Simulation summary

1. LiCuTe [F-43m], (331) surface: r2SCAN surface energy 0.58 J/m2
2. (061) NbP2 surface [No. 36]: r2SCAN surface energy 1.41 J/m2
3. orthorhombic perovskite CaCoO3 [Pnma], (011) surface: r2SCAN surface energy 0.99 J/m2
4. Sc6O5N [C2/m], (11-1) surface: r2SCAN surface energy 1.38 J/m2
5. (100) Ca3YO4 surface [No. 65]: r2SCAN surface energy 0.67 J/m2
6. (311) Sr2AlSbO6 surface [No. 225]: r2SCAN surface energy 1.50 J/m2
7. (0001) Sc4Zr5 surface [No. 166]: r2SCAN surface energy 1.47 J/m2
8. (010) BaAg2Te2 surface [No. 62]: r2SCAN+rVV10 surface energy 0.60 J/m2